At the r2SCAN level, Sc4Hf8Ta4C15 (space group P2/c) shows a B0 of 221 GPa.

At the r2SCAN level, the (11-20) surface of Ti6Ru6OsAl (space group R-3) shows a work function Φ of 4.26 eV.

At the r2SCAN level, titanium oxide (Ti10O9) (space group C2/m) shows a formation energy of -2.58 eV/atom.

According to r2SCAN, Ti2TcFe (space group P4/mmm) has a mean atomic volume of 14.1 Å³/atom.

At the r2SCAN level, tungsten beryllium boride (W4BeB4) (space group C2/m) shows a formation energy of -0.35 eV/atom.

At the HSEsol level, Sn(SeO4)2 (space group P-3) shows a formation energy of -0.86 eV/atom.

According to the study of adsorption in BEEF-vdW (on RPBE's structures), the (112) surface of titanium aluminum germanide (TiAl2Ge) (space group I4/mmm) (slab: large) has a BEEF-vdW ensemble spread of the H* binding energy of 0.09 eV, a BEEF-vdW ensemble spread of the N* binding energy of 0.37 eV and a σ_BEEF-vdW(ΔE_ads(H) − ΔE_ads(N)) of 0.31 eV.

According to r2SCAN, the (100) surface of palladium boride (PdB) (space group Cmcm) has an E_surf of 1.24 J/m².

At the r2SCAN level, wurtzite GaN (space group P6_3mc) shows a B0 of 197 GPa. Measurements on GaN (P63mc) find a bulk modulus of 188 GPa (hexagonal).

According to r2SCAN, the (210) surface of HfIrGe (space group Pnma) has an E_surf of 1.75 J/m².

According to r2SCAN, the (0001) surface of sodium yttrium selenide (NaY2Se3) (space group P6_3/mmc) has an E_surf of 0.45 J/m².

At the r2SCAN+rVV10 level, Ba3Zr2S7 (space group P21/m) shows an inverse polar-phonon emission rate of hot electrons of 6.1 fs, a Fröhlich energy-loss rate per hot electron of 4.612 eV/ps, a hot-electron effective mass of 0.544 m_e, a hot-hole Fröhlich scattering time for phonon emission of 3.8 fs, a power loss per hot hole to polar phonons of 7.265 eV/ps and a m* of hot holes of 0.904 m_e.